| formula | symmetry | theory | result |
|---|---|---|---|
| ZrRhPtIn | I4̄m2 | r2SCAN | mean Bader basin volume (Zr) 12.8 Å³; mean Bader basin volume (Rh) 18.8 Å³; mean Bader basin volume (Pt) 21.6 Å³; mean Bader basin volume (In) 15.9 Å³ |
| RbCuRhCl6 | C2 | r2SCAN+U+rVV10 | mean Bader basin volume (Rb) 28.4 Å³; mean Bader basin volume (Cu) 10.5 Å³; mean Bader basin volume (Rh) 13.1 Å³; mean Bader basin volume (Cl) 28.2 Å³ |
| AgHg₂AsO₄ | Pbam | r2SCAN | mean Bader basin volume (Ag) 19.7 Å³; mean Bader basin volume (Hg) 22.9 Å³; mean Bader basin volume (As) 7.9 Å³; mean Bader basin volume (O) 14.9 Å³ |
| C₁₁H₁₄ClNO₃S | P1̄ | r2SCAN+rVV10 | mean Bader basin volume (C) 9.4 Å³; mean Bader basin volume (H) 6.3 Å³; mean Bader basin volume (O) 17.9 Å³; mean Bader basin volume (N) 13.0 Å³; mean Bader basin volume (S) 5.5 Å³; mean Bader basin volume (Cl) 30.9 Å³ |
| KLiCu₂Cl₄ | I222 | r2SCAN+rVV10 | mean Bader basin volume (K) 20.3 Å³; mean Bader basin volume (Li) 3.6 Å³; mean Bader basin volume (Cu) 16.3 Å³; mean Bader basin volume (Cl) 30.4 Å³ |
| C₁₃H₁₀INO₄ | P1̄ | r2SCAN+rVV10 | mean Bader basin volume (C) 8.9 Å³; mean Bader basin volume (H) 6.3 Å³; mean Bader basin volume (O) 16.8 Å³; mean Bader basin volume (N) 15.2 Å³; mean Bader basin volume (I) 43.1 Å³ |
| TlYSn₂Cl₈ | P1̄ | r2SCAN+rVV10 | mean Bader basin volume (Tl) 32.5 Å³; mean Bader basin volume (Y) 14.2 Å³; mean Bader basin volume (Sn) 25.4 Å³; mean Bader basin volume (Cl) 31.8 Å³ |
| C₄H₄N₄O₂ | P2₁/c | r2SCAN+rVV10 | mean Bader basin volume (C) 7.8 Å³; mean Bader basin volume (H) 4.0 Å³; mean Bader basin volume (O) 16.9 Å³; mean Bader basin volume (N) 13.1 Å³ |
| Y₂CmN₃ | P3̄m1 | r2SCAN | mean Bader basin volume (Y) 13.1 Å³; mean Bader basin volume (Cm) 17.4 Å³; mean Bader basin volume (N) 15.7 Å³ |
| La₂AuSb₄ | P4̄m2 | r2SCAN+rVV10 | mean Bader basin volume (La) 22.8 Å³; mean Bader basin volume (Au) 25.1 Å³; mean Bader basin volume (Sb) 32.8 Å³ |
| Yb₂CuGe₆ | Amm2 | r2SCAN | mean Bader basin volume (Yb) 15.9 Å³; mean Bader basin volume (Cu) 14.4 Å³; mean Bader basin volume (Ge) 21.4 Å³ |
| V₂MnB₂ | P4/mbm | r2SCAN | mean Bader basin volume (V) 8.3 Å³; mean Bader basin volume (Mn) 11.0 Å³; mean Bader basin volume (B) 9.2 Å³ |